{"formula": "Pd7Ag", "sg": "Fm-3m", "xc": "LDA+SOC", "B0 [GPa]": 215}
{"formula": "ordered MgCd₀.₂₅Hg₀.₇₅LaIn", "sg": "P4̄3m", "case": "same cell size and shape as Mg₄La₄Zn₃CdIn₄", "xc": "PET-OMat-S (machine-learned potential)", "B0 [GPa]": 61}
{"formula": "Zr2Co2Li", "sg": "Immm", "xc": "PET-OMat-S (machine-learned potential)", "B0 [GPa]": 108}
{"formula": "Ta₂MoSi₂", "sg": "P4/mbm", "xc": "HSE06", "B0 [GPa]": 236}